Simulation summary

r2SCAN ΔSCF on r2SCAN+rVV10 geometries predicts that a C atom (bonded to 3 H and Pt; C-Pt 2.12 Å) of intact adsorbed Pt(MeCp)Me3 on Ru(0001)-p(2×2)-O (θ = 1/4, hcp sites) (coverage 0.99 per nm²) (remark: not checked against measurements; partly dissociated, with a bond stretched by over 18%) has a C 1s BE shift (adsorbate-free surface WF added, ref. C bonded to 3 H and Pt in MeCpPtMe3 gas) of -1.01 eV, an initial-state part of the C 1s shift (relative to C bonded to 3 H and Pt in gaseous Pt(MeCp)Me3, after adding the adsorbate-free surface's work function) of 1.20 eV and a final-state (screening) part of the C 1s shift (relative to C bonded to 3 H and Pt in gaseous Pt(MeCp)Me3, after adding the adsorbate-free surface's work function) of -2.21 eV.
r2SCAN with a full core hole predicts that an O atom (neighbours Zn at 1.88 Å (which has 4 O), Zn at 1.92 Å (4 O), In at 2.09 Å (5 O)) in amorphous ternary oxide containing indium and zinc in a mole ratio of 1 to 5 (defect-free, quenched sample 1, 1 eV broadening, energy scale calibrated to ZnO's measured peak) (remark: such values missed their lab check; a learned potential made the glass) has an O K-edge XANES peak energy (peak 5 of 5) of 546.7 eV.
DD-RSH-CAM predicts that Pd_Si in Si (remark: unreliable, as a larger cell changes the relaxation energy greatly) has a reorganization energy for electron capture by the q = +1 defect of 0.20 eV and a mean phonon energy of the q → q − 1 electron-capture transition with q = +1 of 31 meV.
DFT (r2SCAN) predicts that rutile GeO₂ (P42/mnm) with a 1.04% H fraction on the O sublattice (7.5×10²⁰ cm⁻³) (periodic array of neutral dopants, at the undoped r2SCAN lattice, no spin-orbit coupling) (remark: the same calculation in HSE06 missed its lab check) has an electron optical mass parallel to c for the rigid-band host at equal carrier concentration of 0.357 mₑ and an optical effective mass perpendicular to the c axis (undoped host, rigid bands, same electron concentration) of 0.447 mₑ.
r2SCAN+rVV10 with HSE06 band edges predicts that Mgᵢ in rhombohedral Bi₂Te₃ [R3̄m] (in the growth that favours it most, with chemical potentials relative to the elements of -1.61 eV for Mg) (remark: a lower state may be missing; not checked against measurements) has an E_form at the VBM (q = +2) of -0.35 eV and an energy of defect formation with the Fermi level at the gap centre of 0.49 eV.
HSE06 at r2SCAN's lattice predicts that Al_Y-Zr_Y in cubic Y₂O₃ (charge +1, C1 symmetry, local vibrational mode: the 2nd highest of 2 found about its light atoms, mostly of atoms other than the defect's Al) (remark: its lab check passed, but had no case like this; the structure may be metastable in r2SCAN) has a mode frequency (harmonic) of 654 cm⁻¹.
binary-encounter-Bethe (BEB) theory on G0W0 levels//ωB97X-D3(BJ) predicts that gaseous MoO2F2 (name: difluorodioxomolybdenum) (remark: not checked against measurements) has an electron collisional ionisation rate coefficient in a Maxwellian plasma with kT_e = 2 eV of 4.3e-17 m³/s, an electron collisional ionisation rate coefficient in a Maxwellian plasma with kT_e = 3 eV of 6.1e-16 m³/s, an electron collisional ionisation rate coefficient in a Maxwellian plasma with kT_e = 5 eV of 6e-15 m³/s and an electron collisional ionisation rate coefficient in a Maxwellian plasma with kT_e = 10 eV of 4.3e-14 m³/s.
LAK on r2SCAN geometries predicts that a Zn atom (bonded to 4 O; 2.82 Å from the defect) at interstitial H (charge +1; as a hydroxyl; nearest metals Zn at 2.6 Å, In at 2.6 Å, Ga at 2.6 Å, In at 2.7 Å and Zn at 2.8 Å) in amorphous InGaZnO4 (remark: such values missed their lab check; a learned potential made the glass; includes a lasting rearrangement of the glass) has a C_Q(⁶⁷Zn) of 24.4 MHz.
HSE06 on r2SCAN geometries predicts that an O atom (bonded to 3 In and 1 Ga; 3.33 Å from the defect) at interstitial H (charge -1; as a hydroxyl; nearest metals In at 2.6 Å, In at 2.6 Å, In at 2.7 Å, In at 2.7 Å and In at 3.1 Å) in amorphous In-Ga oxide (In:Ga = 3:1) (remark: such values missed their lab check; a learned potential made the glass; metals trap two of the electrons, and in HSE06 such forms are almost never as stable as charge +1; includes a lasting rearrangement of the glass) has a ¹⁷O NMR quadrupolar coupling parameter C_Q of 2.22 MHz.
PBE0-D3(BJ)/SMD//B3LYP-D4 gives the aqueous cleavage of the Si-N bond of SiF3-N(CH3)2 (a cluster model of SiCN) by H3PO4 (3 further explicit waters, etchant at 1 mol/L, associative path) (remark: this method missed its lab check) a free energy of the product complex with respect to the isolated reactants at 25 °C of -99.3 kJ/mol.
PBEsol ΔSCF on r2SCAN+rVV10 geometries gives a C atom (bonded to O and 2 C; one of 2 alike) of intact adsorbed acetylacetone (enol) on hydroxyl-covered monoclinic HfO₂(001) with a bridging OH density of 7.6 × 10¹⁴ cm⁻² (coverage 0.95 per nm²) (remark: not checked against measurements; at best metastable, as a reacted form is lower; less sure, as electrons probably drifted into a level that the hole pulls down) a C 1s XPS chemical shift vs. C bonded to O and 2 C in gaseous acetylacetone, C–O 1.25 Å, C–C 1.43–1.50 Å of -0.47 eV.
HISS gives Bᵢ in BN [F4̄3m] (net spin 0 μB at charge +1 and 1 μB at charge 0, in a metastable form at charge 0) (remark: this method missed its lab check) a trap level Et − Ev (+/0) of 5.06 eV and a donor ionization energy (+/0) of 1.59 eV.